First-principles data

Crystal  Symmetry  Theory  Energy of formation [eV/atom]
PtSeS  C2/m  r2SCAN+rVV10  -0.4